First-principles data

Within r2SCAN+D3(BJ)-ATM, Y3Sc3Al2N8 [R3m] is found to have a calculated minimum direct band gap of 1.232 eV. Within HSE06 hybrid DFT, trigonal Ca4TaNbO9 [P3c1, trigonal] is found to have a calculated bandgap of 5.71 eV. Within r2SCAN meta-GGA, trigonal KAgPtF6 [P312, trigonal] (+2% biaxial strain in the (0001) plane) is found to have a V/N of 17.4 Å³/atom. trigonal Nb3CrAl2B2 [P3m1, trigonal] was studied in RPA@r2SCAN, where its E_f equals -0.36 eV per atom. Within rVV10, monoclinic C6H6N2O4S [Cc, monoclinic] (at 3 GPa) (remark: doubtful) is found to have an electron band mass of 4.29 m0. CdAg3 [P63/mmc] was studied in GGA-PBEsol, where its V/N equals 17.3 Å³/atom. Within WC, monoclinic Sc6HfZrO2 [Cm, monoclinic] (remark: doubtful: it includes the strain energy of another functional's geometry) is found to have an E_f of -1.28 eV per atom. triclinic ordered Hf3Te0.75S0.25 [P1, triclinic] (+1.2% biaxial strain in the (001) plane) was studied in HSE06 hybrid DFT, where its density of states within about 0.4 eV of the Fermi energy equals 0.478 states/eV per atom.